First-principles data

PBEsol+SOC run on cubic Po3Se [#229] (remark: doubtful: it includes the strain energy of another functional's geometry) finished: mixing energy relative to Po and Se in the Pm-3m structure = 0.114 meV/atom